Computed values

## Zn3Rh3Ir3V2Ta (Imm2)
AM05 results
remark: doubtful: it includes the strain energy of another functional's geometry
ΔE_mix vs. I-4m2 TaIrRhZn and I-4m2 VIrRhZn: 2.541 meV atom⁻¹